Computed values

Ni5Al3 (Cmmm), Al_i center, with the a axis shorter than b by DFT (PBEsol) (remark: the same calculation in r2SCAN missed its lab check on diffusion in compounds; its lowest form is Al on Ni's site plus Ni interstitial; a lower path may exist) → b-direction migration barrier Em (reference: lowest metastable intermediate on the path) 0.47 eV, energy of the saddle point for b-axis diffusion above the unreconstructed defect configuration 1.08 eV, c-axis migration barrier 1.52 eV, activation energy for diffusion along c (formation + migration), stoichiometric crystal at 300 °C 5.46 eV, migration energy along c, referenced to the lowest-energy metastable state on the migration path 0.47 eV, energy of the saddle point for c-axis diffusion above the unreconstructed defect configuration 1.08 eV
gas-phase dissociative electron attachment e⁻ + Mo(NtBu)(NMe2) → Mo(NMe2) + NtBu⁻ by ωB97M-V//ωB97X-D3(BJ) (remark: not checked against measurements) → 0 K thermochemical threshold energy 4.33 eV